Simulation summary

Within DFT (PBEsol), the Ti vacancy on the Si/Ti-terminated (0001) surface of Mn5Si3-type Ti5Si3 (ideal cut, lowest-energy termination) (remark: not checked against measurements; its lowest form is Si vacancy plus Si on Ti's site; uses lower magnetic states in which it wasn't relaxed) is found to have an effective formation energy (against the bulk, stoichiometric crystal at 300 °C) of 1.54 eV.
An Al_{i} center in Al2Ti in Cmmm (with the a axis shorter than b) was studied in RPBE (remark: not checked against measurements), where its effective formation energy (stoichiometric crystal at 300 °C) equals 3.60 eV.
Within DFT (PBEsol), the Si vacancy on the Si-terminated (101) surface of MnP-type NiSi (top atoms shifted to the lowest form found in the cut's own cell) (remark: not checked against measurements; this form of the face wouldn't be stable in equilibrium) is found to have an effective formation energy (against the bulk, stoichiometric crystal at 300 °C) of 0.69 eV.
Within DFT (r2SCAN), the Ni adatom on Ni/Si-terminated fluorite NiSi2(331) (ideal cut, lowest-energy termination) (remark: not checked against measurements; which defect holds an off-stoichiometry is unsure; this ideal face wouldn't be stable in equilibrium) is found to have an effective formation energy (against the bulk, stoichiometric crystal at 300 °C) of 1.35 eV.
Within DFT (r2SCAN), a V_{Si} center in cobalt monosilicide in P213 (remark: this method missed its lab check on diffusion in compounds) is found to have an effective formation energy (stoichiometric crystal at 300 °C) of 1.37 eV.
the Ti adatom on Al/Ti-terminated L10 TiAl(101) (ideal cut) was studied in DFT (PBEsol) (remark: not checked against measurements; uses lower magnetic states in which it wasn't relaxed), where its effective formation energy (against the bulk, stoichiometric crystal at 300 °C) equals 1.22 eV.
Within DFT (r2SCAN), the Al vacancy on the Al-terminated (100) surface of CsCl-type OsAl (ideal cut, lowest-energy termination) (remark: not checked against measurements; uses lower magnetic states in which it wasn't relaxed) is found to have an effective formation energy (against the bulk, stoichiometric crystal at 300 °C) of 1.25 eV.
the Al adatom on Al-terminated fluorite PtAl2(111) (ideal cut, lowest-energy termination) was studied in RPBE (remark: not checked against measurements), where its effective formation energy (against the bulk, stoichiometric crystal at 300 °C) equals 0.37 eV.
the Si adatom on Nb/Si-terminated C40 NbSi2(11-20) (ideal cut, lowest-energy termination) was studied in DFT (r2SCAN) (remark: not checked against measurements; this ideal face wouldn't be stable in equilibrium), where its effective formation energy (against the bulk, stoichiometric crystal at 300 °C) equals -0.49 eV.
Within DFT (r2SCAN), a Li_{i} center in Al3Li in Pm-3m (remark: not checked against measurements) is found to have an effective formation energy (stoichiometric crystal at 300 °C) of 2.11 eV.
atomic silicon adsorbed on the Si-terminated (10-12) surface of TaSi2 in the C40 structure (ideal cut, lowest-energy termination) was studied in RPBE (remark: not checked against measurements; uses lower magnetic states in which it wasn't relaxed; this ideal face wouldn't be stable in equilibrium), where its effective formation energy (against the bulk, stoichiometric crystal at 300 °C) equals -0.18 eV.
A Si_{i} center in dinickel silicide in Pnma was studied in DFT (PBEsol) (remark: not checked against measurements; its lowest form is Si on Ni's site plus Ni interstitial), where its effective formation energy (stoichiometric crystal at 300 °C) equals 4.20 eV and its binding energy (positive if they attract) (Si on Ni's site and Ni interstitial) equals 1.45 eV.